## I1 La1 S4 Sc2 [P4/mmm]
PET-MAD-S 1.6 (machine-learned potential) results
frequency of the lowest Γ-point optical mode (negative values denote imaginary frequencies): -33.09 cm-1

## S1 Te2 Y2 [P6̄m2]
DFT-PBE results
frequency of the lowest Γ-point optical mode (negative values denote imaginary frequencies): 40.32 cm-1
orientationally averaged electronic relative permittivity εr,∞: 7.284
zero-frequency electronic refractive index (directional average): 2.699

## ordered SnS₀.₂Se₀.₈ [R3̄m]
PET-OMat-S (machine-learned potential) results
frequency of the lowest Γ-point optical mode (negative values denote imaginary frequencies): -39.08 cm-1

## ordered Ge₀.₇₅Si₀.₂₅ [P3m1], +1.5% biaxial strain in the (0001) plane
DFT-PBEsol results
frequency of the lowest Γ-point optical mode (negative values denote imaginary frequencies): 49.53 cm-1

## MoW2Se9 [Cmmm]
PET-OMAD-S (machine-learned potential) results
frequency of the lowest Γ-point optical mode (negative values denote imaginary frequencies): -103.5 cm-1

## PZT 50/50 (Pb₂ZrTiO₆) [Cm]
DFT (r2SCAN) results
frequency of the lowest Γ-point optical mode (negative values denote imaginary frequencies): 32.38 cm-1

## Pb3 Y1 [Pm3̄m]
DFT (r2SCAN) results
frequency of the lowest Γ-point optical mode (negative values denote imaginary frequencies): 64.03 cm-1

## Bi1 Br2 F2 Na1 [P4mm], +2% biaxial strain in the (001) plane, other dimensions held
SevenNet-l3i5 (machine-learned potential) results
frequency of the lowest Γ-point optical mode (negative values denote imaginary frequencies): -54.24 cm-1

## AlB2-type hafnium diboride [P6/mmm], +1.5% uniaxial strain along [0001]
DFT-PBE results
frequency of the lowest Γ-point optical mode (negative values denote imaginary frequencies): 426.6 cm-1

## zinc germanium nitride (ZnGeN₂) [R3m], +1.6% biaxial strain in the (0001) plane, other dimensions held
DFT-PBE results
frequency of the lowest Γ-point optical mode (negative values denote imaginary frequencies): 120.6 cm-1

## InGaPAs [P3m1], +2.25% uniaxial strain along [0001]
DFT-PBEsol results
frequency of the lowest Γ-point optical mode (negative values denote imaginary frequencies): 54.49 cm-1

## Al3 As1 Sb2 [P3m1], -1.5% biaxial strain in the (11-20) plane
PET-MAD-S 1.6+D3(BJ) (machine-learned potential) results
frequency of the lowest Γ-point optical mode (negative values denote imaginary frequencies): 43.40 cm-1

## cubic cesium lead tribromide, +1.8% shear strain between [110] and [001]
PET-OMAD-S (machine-learned potential) results
frequency of the lowest Γ-point optical mode (negative values denote imaginary frequencies): -27.26 cm-1

## Cd2AgAl [F-43m]
DFT-PBE results
frequency of the lowest Γ-point optical mode (negative values denote imaginary frequencies): 65.19 cm-1

## Rb4Au6S5 [P31m]
PET-OMat-S (machine-learned potential) results
frequency of the lowest Γ-point optical mode (negative values denote imaginary frequencies): 22.01 cm-1

## CaF2-type cobalt disilicide, -2.25% biaxial strain in the (111) plane, other dimensions held
DFT-PBEsol results
frequency of the lowest Γ-point optical mode (negative values denote imaginary frequencies): 366.4 cm-1

## Au2 Li1 [P3̄m1]
SevenNet-l3i5 (machine-learned potential) results
frequency of the lowest Γ-point optical mode (negative values denote imaginary frequencies): 41.70 cm-1

## spinel cadmium aluminum selenide
DFT-PBE results
frequency of the lowest Γ-point optical mode (negative values denote imaginary frequencies): 71.50 cm-1
birefringence Δn (ne − no): 0.000

## Nb2 P3 Ta1 [Cm]
PET-OMat-S (machine-learned potential) results
frequency of the lowest Γ-point optical mode (negative values denote imaginary frequencies): 116.0 cm-1

## pyrite-type platinum diantimonide [Pa3̄]
PET-MAD-S 1.6 (machine-learned potential) results
frequency of the lowest Γ-point optical mode (negative values denote imaginary frequencies): 68.77 cm-1

## gray selenium, +3% biaxial strain in the (0001) plane, other dimensions held
MACE-MPA-0+D3(BJ) (machine-learned potential) results
frequency of the lowest Γ-point optical mode (negative values denote imaginary frequencies): 72.70 cm-1

## galena (lead(II) sulfide), +1.5% uniaxial strain along [001], other dimensions held
PET-OMat-S (machine-learned potential) results
frequency of the lowest Γ-point optical mode (negative values denote imaginary frequencies): -37.15 cm-1

## ordered AlP₀.₅Sb₀.₅ [R3m]
DFT (r2SCAN) results
frequency of the lowest Γ-point optical mode (negative values denote imaginary frequencies): 80.15 cm-1

## Cr1 N3 Ta2 [P6̄2m]
MACE-MPA-0 (machine-learned potential) results
frequency of the lowest Γ-point optical mode (negative values denote imaginary frequencies): -134.0 cm-1

## ordered ZnSe₀.₇₅Te₀.₂₅ [Cm]
DFT (LDA) results
frequency of the lowest Γ-point optical mode (negative values denote imaginary frequencies): 49.25 cm-1

## Cu2 In2 S3 Se1 [C2]
DFT-PBE results
frequency of the lowest Γ-point optical mode (negative values denote imaginary frequencies): 73.03 cm-1

## Ge2 Th3 [P4/mbm], -2.25% biaxial strain in the (001) plane
DFT-PBEsol results
frequency of the lowest Γ-point optical mode (negative values denote imaginary frequencies): 61.01 cm-1

## Ba1 Hf2 O6 Pb1 [P4/mmm], -4.5% biaxial strain in the (001) plane, other dimensions held
DFT-PBEsol results
frequency of the lowest Γ-point optical mode (negative values denote imaginary frequencies): -118.0 cm-1

## ordered LaI₁.₅Br₁.₅ [P6̄]
PET-MAD-S 1.6 (machine-learned potential) results
frequency of the lowest Γ-point optical mode (negative values denote imaginary frequencies): 59.00 cm-1

## tin diiodide (SnI₂) [R3̄m]
rVV10 results
frequency of the lowest Γ-point optical mode (negative values denote imaginary frequencies): 19.01 cm-1

## F1 H2 Sc1 [P4/mmm]
PET-MAD-S 1.6 (machine-learned potential) results
frequency of the lowest Γ-point optical mode (negative values denote imaginary frequencies): -184.8 cm-1

## PbCdI4 [P4/mmm]
PET-MAD-S 1.6 (machine-learned potential) results
frequency of the lowest Γ-point optical mode (negative values denote imaginary frequencies): -66.96 cm-1